DFT results

According to r²SCAN, RuNiSi2 (P4mm, tetragonal) has an E_f of -0.47 eV atom⁻¹.
According to HSE06, La3ZnAl3Si2 (P-62m, hexagonal) has a calculated bandgap of 0.00 eV.
At the vdW-DF2 level, Zn2Co2N (P4/mmm) shows a V/N of 12.5 Å³/atom.
According to r²SCAN, Hg2SnSiP4 (I-4, tetragonal) has an electron band mass of 0.07 m₀.